First-principles data

With HSE06 hybrid DFT, we obtain for an aluminum–oxygen divacancy (VAl–VO) in theta-alumina (charge state -2, S = 1/2, at the Al site coordinated by 4 O (average distance 1.77 Å) and the O site coordinated by 3 Al (average distance 1.83 Å), approximately Cs symmetry) a net spin on all the Al atoms of 0.65 electrons and a net spin on all the O atoms of 0.35 electrons.

With PBEsol on HSE06 geometries, we obtain for interstitial H next to interstitial H in wurtzite AlN [P63mc] (charge -1, spin 1/2, about C3v symmetry) (remark: this charge is never the stable one) a net spin on all the Al atoms of 0.09 electrons, a net spin on all the H atoms of 0.45 electrons and a net spin on all the N atoms of 0.46 electrons.